Within HSE06, a Ca–Zr defect pair (Ca_Hf–Zr_Hf) in monoclinic hafnium oxide (charge -1, spin 1/2, about C1 symmetry, nucleus: Hf with 7 O at 2.04 to 2.24 Å, 3.2 Å from the atom with the most spin) (remark: this charge is never the stable one; the isotropic part lacks core polarization) is found to have a smallest-magnitude principal value of the ¹⁷⁷Hf hyperfine tensor of -5.42 MHz, an intermediate-magnitude principal value of the ¹⁷⁷Hf hyperfine tensor of -5.45 MHz and a principal component of A(¹⁷⁷Hf) with the largest absolute value of -6.10 MHz.